When Cu4Sr4Sb3As (I4mm) is calculated with HSE06, the calculated band-gap energy is 0.00 eV.

We ran r²SCAN on the (010) surface of CdZn4Se3Te2 (Imm2) (6.3 Å film) and found that its electron affinity χ is 3.63 eV.

We ran SCAN+rVV10 on the (100) surface of BeCu2Br4 (I-42m) (5.6 Å film) and found that its electron affinity χ is 3.00 eV.

When the (001) surface of RhCaP (P213) (12.3 Å film) is calculated with r²SCAN, the workfunction is 3.81 eV.